First-principles data

MN12-SX run on Si7C (Amm2, orthorhombic), -3% equibiaxial strain in (010) finished: computed band gap = 0.00 eV
r2SCANh run on CdSnZn2Te4 (I-4), +0.75% uniaxial strain along [001] finished: computed band gap = 1.02 eV
evGW0@PBEsol run on ScAuO2 (R-3m, rhombohedral) finished: computed band gap = 3.22 eV
HISS run on BiSb3Se4Te2 (Pm, monoclinic) finished: computed band gap = 0.93 eV